DFT results

r2SCAN with half a core hole gives an O atom (of a hydroxyl; neighbours In at 2.23 Å (which has 5 O), In at 2.23 Å (5 O), In at 2.27 Å (6 O); H at 0.988 Å; 0.99 Å from the defect) at interstitial H (charge +1; as a hydroxyl; nearest metals In at 2.6 Å, In at 2.8 Å, In at 2.9 Å, In at 2.9 Å and In at 3.1 Å) in In-Zn-O in the amorphous phase (In:Zn at. ratio 5:1) (smeared by 1 eV, energy axis anchored to the peak position measured for ZnO) (remark: not checked against measurements; a learned potential made the glass) a X-ray absorption cross-section σ at O K-edge peak 1 of 3 of 0.75 Mb, an oxygen K-edge photoabsorption cross section at peak 2 of 3 of 1.28 Mb and a σ$_{abs}$ at the 3rd of 3 O K-edge peaks of 0.54 Mb.
r2SCAN with a full core hole gives an O atom (neighbours Ga at 1.84 Å (which has 4 O), Zn at 1.98 Å (4 O), Zn at 2.09 Å (4 O), Zn at 2.16 Å (4 O)) in amorphous InGaZnO_x (In/Ga/Zn molar ratio 1/4/1) (non-defective cell, melt-quench realization 8, spectrum broadened by 1 eV, photon energies calibrated using the experimental ZnO peak) (remark: not checked against measurements; a learned potential made the glass) a X-ray absorption cross-section σ at O K-edge peak 1 of 3 of 1.15 Mb, an oxygen K-edge photoabsorption cross section at peak 2 of 3 of 0.94 Mb and a σ$_{abs}$ at the 3rd of 3 O K-edge peaks of 0.34 Mb.
r2SCAN with half a core hole gives an O atom (neighbours Ga at 1.89 Å (which has 5 O), Ga at 2.07 Å (5 O), In at 2.09 Å (5 O), In at 2.22 Å (6 O); 3.97 Å from the defect) at an O vacancy (charge +2; the missing O was bonded to 2 In and 1 Ga; nearest metals Ga at 2.1 Å, In at 2.4 Å, In at 2.7 Å, Ga at 3.0 Å and Ga at 3.4 Å) in In-Ga-O in the amorphous phase (In:Ga at. ratio 1:2) (smeared by 1 eV, energy axis anchored to the peak position measured for ZnO) (remark: not checked against measurements; a learned potential made the glass) a X-ray absorption cross-section σ at O K-edge peak 1 of 3 of 1.16 Mb, an oxygen K-edge photoabsorption cross section at peak 2 of 3 of 0.96 Mb and a σ$_{abs}$ at the 3rd of 3 O K-edge peaks of 0.52 Mb.
r2SCAN with half a core hole gives an O atom (neighbours Zn at 1.86 Å (which has 3 O), Zn at 1.89 Å (4 O), In at 2.05 Å (5 O)) in amorphous InGaZnO$_4$ with a low mass density of 5.24 g cm⁻³ (non-defective cell, melt-quench realization 8, spectrum broadened by 1 eV, photon energies calibrated using the experimental ZnO peak) (remark: not checked against measurements; a learned potential made the glass) a X-ray absorption cross-section σ at O K-edge peak 1 of 2 of 1.05 Mb and an oxygen K-edge photoabsorption cross section at peak 2 of 2 of 0.51 Mb.
r2SCAN with half a core hole predicts that an O atom (of a hydroxyl; neighbours Ga at 1.95 Å (which has 5 O), In at 2.16 Å (5 O); H at 0.975 Å; 0.98 Å from the defect) at interstitial H (charge +1; as a hydroxyl; nearest metals Ga at 2.4 Å, Ga at 2.4 Å, In at 2.8 Å, In at 2.9 Å and Ga at 3.0 Å) in In-Ga-O in the amorphous phase (In:Ga at. ratio 1:1) (smeared by 1 eV, energy axis anchored to the peak position measured for ZnO) (remark: not checked against measurements; a learned potential made the glass; includes a lasting rearrangement of the glass) has a X-ray absorption cross-section σ at O K-edge peak 1 of 2 of 0.81 Mb and an oxygen K-edge photoabsorption cross section at peak 2 of 2 of 1.53 Mb.
LAK with a full core hole on r2SCAN geometries predicts that an O atom (neighbours Ga at 1.84 Å (which has 4 O), Ga at 1.85 Å (4 O), Ga at 1.97 Å (5 O)) in In-Ga-O in the amorphous phase (In:Ga at. ratio 1:5) (non-defective cell, melt-quench realization 1, spectrum broadened by 1 eV, photon energies calibrated using the experimental ZnO peak) (remark: not checked against measurements; a learned potential made the glass) has a X-ray absorption cross-section σ at O K-edge peak 1 of 2 of 1.29 Mb and an oxygen K-edge photoabsorption cross section at peak 2 of 2 of 0.67 Mb.
r2SCAN with half a core hole gives an O atom (neighbours Zn at 2.02 Å (which has 4 O), Zn at 2.03 Å (4 O), In at 2.10 Å (5 O), In at 2.23 Å (5 O)) in In-Zn-O in the amorphous phase (In:Zn at. ratio 1:5) (non-defective cell, melt-quench realization 4, spectrum broadened by 1 eV, photon energies calibrated using the experimental ZnO peak) (remark: not checked against measurements; a learned potential made the glass) a X-ray absorption cross-section σ at O K-edge peak 1 of 4 of 1.04 Mb, an oxygen K-edge photoabsorption cross section at peak 2 of 4 of 0.90 Mb, a σ$_{abs}$ at the 3rd of 4 O K-edge peaks of 0.62 Mb and an O K-edge XAS peak cross-section (peak 4 of 4) of 0.45 Mb.
LAK with a full core hole on r2SCAN geometries predicts that an O atom (of a hydroxyl; neighbours Zn at 1.97 Å (which has 4 O), Zn at 2.00 Å (4 O), Zn at 2.38 Å (4 O); H at 0.982 Å; 0.98 Å from the defect) at interstitial H (charge +1; as a hydroxyl; nearest metals Zn at 2.3 Å, Zn at 2.4 Å, Ga at 2.8 Å, Zn at 3.1 Å and Ga at 3.2 Å) in amorphous InGaZnO_x (In/Ga/Zn molar ratio 1/1/2) (smeared by 1 eV, energy axis anchored to the peak position measured for ZnO) (remark: not checked against measurements; a learned potential made the glass) has a X-ray absorption cross-section σ at O K-edge peak 1 of 2 of 1.16 Mb and an oxygen K-edge photoabsorption cross section at peak 2 of 2 of 0.74 Mb.
LAK with a full core hole on r2SCAN geometries gives an O atom (of a hydroxyl; neighbours Zn at 2.04 Å (which has 4 O), In at 2.17 Å (6 O), In at 2.24 Å (5 O); H at 0.979 Å; 0.98 Å from the defect) at interstitial H (charge +1; as a hydroxyl; nearest metals Zn at 2.5 Å, In at 2.5 Å, In at 2.7 Å, In at 2.7 Å and In at 2.8 Å) in In-Zn-O in the amorphous phase (In:Zn at. ratio 1:2) (smeared by 1 eV, energy axis anchored to the peak position measured for ZnO) (remark: not checked against measurements; a learned potential made the glass) a X-ray absorption cross-section σ at O K-edge peak 1 of 2 of 1.22 Mb and an oxygen K-edge photoabsorption cross section at peak 2 of 2 of 1.18 Mb.
LAK with a full core hole on r2SCAN geometries gives an O atom (neighbours In at 2.14 Å (which has 5 O), In at 2.15 Å (4 O), In at 2.16 Å (4 O); 1.53 Å from the defect) at an O vacancy (charge +2; the missing O was bonded to 4 In; nearest metals In at 1.7 Å, In at 2.5 Å, In at 2.7 Å, In at 2.7 Å and Zn at 3.5 Å) in In-Zn-O in the amorphous phase (In:Zn at. ratio 1:1) (smeared by 1 eV, energy axis anchored to the peak position measured for ZnO) (remark: not checked against measurements; a learned potential made the glass; the structure isn't a minimum in HSE06) a X-ray absorption cross-section σ at O K-edge peak 1 of 2 of 1.38 Mb and an oxygen K-edge photoabsorption cross section at peak 2 of 2 of 0.62 Mb.
LAK with a full core hole on r2SCAN geometries predicts that an O atom (of a hydroxyl; neighbours Zn at 1.94 Å (which has 4 O), Zn at 2.08 Å (4 O), Zn at 2.20 Å (4 O); H at 0.968 Å; 0.97 Å from the defect) at interstitial H (charge +1; as a hydroxyl; nearest metals Zn at 2.3 Å, Zn at 2.4 Å, Zn at 2.4 Å, Zn at 2.6 Å and Ga at 3.6 Å) in Ga-Zn-O in the amorphous phase (Ga:Zn at. ratio 1:1) (smeared by 1 eV, energy axis anchored to the peak position measured for ZnO) (remark: not checked against measurements; a learned potential made the glass) has a X-ray absorption cross-section σ at O K-edge peak 1 of 2 of 1.41 Mb and an oxygen K-edge photoabsorption cross section at peak 2 of 2 of 0.56 Mb.
r2SCAN with a full core hole predicts that an O atom (neighbours Ga at 1.91 Å (which has 5 O), In at 2.08 Å (5 O), In at 2.12 Å (6 O)) in amorphous InGaZnO_x (In/Ga/Zn molar ratio 3/2/1) (non-defective cell, melt-quench realization 3, spectrum broadened by 1 eV, photon energies calibrated using the experimental ZnO peak) (remark: not checked against measurements; a learned potential made the glass) has a X-ray absorption cross-section σ at O K-edge peak 1 of 3 of 1.13 Mb, an oxygen K-edge photoabsorption cross section at peak 2 of 3 of 0.74 Mb and a σ$_{abs}$ at the 3rd of 3 O K-edge peaks of 0.38 Mb.
r2SCAN with a full core hole gives an O atom (neighbours In at 2.02 Å (which has 4 O), In at 2.08 Å (5 O), In at 2.32 Å (6 O), In at 2.44 Å (6 O); 2.48 Å from the defect) at an O vacancy (charge +2; the missing O was bonded to 3 In; nearest metals In at 2.3 Å, In at 2.3 Å, In at 2.4 Å, Zn at 3.1 Å and In at 3.6 Å) in amorphous In-Zn oxide (In:Zn = 2:1) (1 eV broadening, energy scale calibrated to ZnO's measured peak) (remark: not checked against measurements; a learned potential made the glass) a X-ray absorption cross-section σ at O K-edge peak 1 of 2 of 1.02 Mb and an oxygen K-edge photoabsorption cross section at peak 2 of 2 of 0.74 Mb.
r2SCAN with half a core hole gives an O atom (of a hydroxyl; neighbours In at 2.22 Å (which has 5 O), In at 2.30 Å (6 O), In at 2.38 Å (6 O); H at 0.980 Å; 0.98 Å from the defect) at interstitial H (charge +1; as a hydroxyl; nearest metals In at 2.4 Å, In at 2.6 Å, In at 2.7 Å, In at 2.9 Å and In at 3.0 Å) in In$_2$O$_3$ (amorphous) (smeared by 1 eV, energy axis anchored to the peak position measured for ZnO) (remark: not checked against measurements; a learned potential made the glass) a X-ray absorption cross-section σ at O K-edge peak 1 of 2 of 0.63 Mb and an oxygen K-edge photoabsorption cross section at peak 2 of 2 of 1.31 Mb.
r2SCAN with half a core hole gives an O atom (neighbours Zn at 1.93 Å (which has 3 O), Zn at 1.97 Å (4 O), Zn at 2.01 Å (4 O), Zn at 2.02 Å (4 O); 2.79 Å from the defect) at an O vacancy (charge 0; the missing O was bonded to 5 Zn; nearest metals Zn at 1.9 Å, Zn at 2.0 Å, Zn at 2.1 Å, Zn at 2.4 Å and Zn at 2.6 Å) in Ga-Zn-O in the amorphous phase (Ga:Zn at. ratio 1:5) (smeared by 1 eV, energy axis anchored to the peak position measured for ZnO) (remark: not checked against measurements; a learned potential made the glass) a X-ray absorption cross-section σ at O K-edge peak 1 of 2 of 1.13 Mb and an oxygen K-edge photoabsorption cross section at peak 2 of 2 of 0.56 Mb.
r2SCAN with half a core hole predicts that an O atom (neighbours Ga at 1.81 Å (which has 4 O), Zn at 1.93 Å (4 O), Ga at 1.93 Å (5 O); 3.43 Å from the defect) at an O vacancy (charge +2; the missing O was bonded to 2 Ga and 1 Zn; nearest metals Ga at 1.9 Å, Ga at 2.0 Å, Zn at 2.0 Å, Zn at 3.2 Å and Ga at 3.3 Å) in Ga-Zn-O in the amorphous phase (Ga:Zn at. ratio 2:1) (smeared by 1 eV, energy axis anchored to the peak position measured for ZnO) (remark: not checked against measurements; a learned potential made the glass; includes a lasting rearrangement of the glass) has a X-ray absorption cross-section σ at O K-edge peak 1 of 3 of 1.06 Mb, an oxygen K-edge photoabsorption cross section at peak 2 of 3 of 1.04 Mb and a σ$_{abs}$ at the 3rd of 3 O K-edge peaks of 0.85 Mb.
r2SCAN with half a core hole predicts that an O atom (neighbours Ga at 1.84 Å (which has 4 O), Ga at 2.03 Å (5 O), Ga at 2.16 Å (5 O), In at 2.25 Å (6 O)) in amorphous In-Ga-Zn oxide (In:Ga:Zn = 2:3:1) (defect-free, quenched sample 1, 1 eV broadening, energy scale calibrated to ZnO's measured peak) (remark: not checked against measurements; a learned potential made the glass) has a X-ray absorption cross-section σ at O K-edge peak 1 of 3 of 1.48 Mb, an oxygen K-edge photoabsorption cross section at peak 2 of 3 of 1.05 Mb and a σ$_{abs}$ at the 3rd of 3 O K-edge peaks of 0.88 Mb.
r2SCAN with half a core hole predicts that an O atom (of a hydroxyl; neighbours Ga at 1.90 Å (which has 4 O), Ga at 2.24 Å (5 O), Zn at 2.28 Å (4 O); H at 0.979 Å; 0.98 Å from the defect) at interstitial H (charge +1; as a hydroxyl; nearest metals Ga at 2.4 Å, Zn at 2.5 Å, Zn at 2.5 Å, Zn at 2.7 Å and Zn at 2.7 Å) in Ga-Zn-O in the amorphous phase (Ga:Zn at. ratio 1:2) (smeared by 1 eV, energy axis anchored to the peak position measured for ZnO) (remark: not checked against measurements; a learned potential made the glass; includes a lasting rearrangement of the glass) has an O K-edge XAS cross section at the maximum of the sole peak of 1.73 Mb.